Computed values

The reaction Zr-O + HBr → Zr-Br + H-O of one molecule with one Zr-O bond in ZrO2 in the amorphous state (at one 2.01 Å bond picked for a low product, with the attacked Zr bonded to 7 O, and the leaving O to 2 Zr at an angle of 146° to the bond, in the product) was studied in r2SCAN+rVV10 (remark: a learned potential made the glass; other bonds change too; the molecule falls apart with no barrier; the attacked bond doesn't fully break), where its Bader charge on Zr at the site of attack equals 2.69 e, its Bader charge on the leaving O atom equals -1.32 e, its Bader charge q of the Br from the incoming molecule equals -0.63 e and its AIM charge on the hydrogen atom being transferred equals 0.61 e.